Computed values

Y₂Ni₂O₇ (Fd3̄m, No. 227) was studied in r2SCAN+U, where its average vibrational frequency of the yttrium atoms equals 186 cm-1, its average vibrational frequency of the nickel atoms equals 334 cm-1 and its average vibrational frequency of the oxygen atoms equals 465 cm-1. Within HSE06, TlFe₂S₃ (P2₁/m, No. 11) is found to have a high-frequency dielectric constant ε∞ of 6.95, a refr. index of 2.64, a birefringence of 0.534, an electronic zero-frequency reflectivity R(0) of 0.203 and an electronic polarisability of 22.0 Å³ per formula unit.